First-principles data

MoCp(CO)2(NO) adsorbed on Mo(321) precovered with 10.8 H per nm², 1.67 nm² cell by rev-vdW-DF2 (remark: this method missed its lab check on clean surfaces; an adsorbed state may be short-lived; it may split as it lands) → ΔΔE_ads vs. clean surface (positive = weaker binding) 1.53 eV
adsorbed HCOO on Ru(10-15) bearing 0.6 preadsorbed 4-isopropyltoluene (p-cymene) molecules per nm², 1.69 nm² cell, cymene: p-cymene by optB88-vdW//rev-vdW-DF2 (remark: the same calculation in rev-vdW-DF2 missed its lab check on clean surfaces; the search may have missed a lower arrangement of the layer; the clean surface's cell may differ in width) → ΔΔE_ads vs. clean surface (positive = weaker binding) -0.09 eV
Rh(CH2CHCH2)3 adsorbed on Rh(111) precovered with 12.7 H per nm², 1.57 nm² cell by rev-vdW-DF2 (remark: this method missed its lab check on clean surfaces; an adsorbed state may be short-lived; it may split as it lands; it binds differently on the clean surface) → ΔΔE_ads vs. clean surface (positive = weaker binding) 0.72 eV
NH2NH adsorbed on Ir(211) precovered with 1.6 hfac per nm², 1.82 nm² cell, hfac: hexafluoroacetylacetonate by r2SCAN+rVV10//rev-vdW-DF2 (remark: the same calculation in rev-vdW-DF2 missed its lab check on clean surfaces; the clean surface's cell may differ in width) → ΔΔE_ads vs. clean surface (positive = weaker binding) -0.08 eV